DFT results

* AlAs2BeK [I-4m2]: r²SCAN+rVV10 net magnetic moment μ 0.00 μB per atom
* trirutile CoO6Ta2: HSE06, on the structure from r²SCAN+U electronic dielectric constant 4.80
* N6Sc2Zr3 [C2/m]: DFT (r2SCAN) calculated density 5.28 g/cc, energy relative to competing phases 52 meV atom⁻¹, cohesive energy of the solid 6.79 eV per atom
* BaBiCdLi5Sb3Y [P3m1], (01-13) surface plane: DFT (r2SCAN) surface energy σ 0.51 J m⁻²
* Hg4MoO5 [P2/c]: QSGW with the vertex vertex-corrected QSGW band gap 2.47 eV, vertex-corrected QSGW direct band gap 2.83 eV
* CeHf7O16 [P-1]: hybrid DFT (HSE06) E_f -3.59 eV per atom
* FeRuSe2Te2 [Pm]: r²SCAN+rVV10 average volume per atom 19.6 A^3/atom
* PaCoPb [F-43m], (100) surface, no spin: DFT (r2SCAN) electron work function 3.56 eV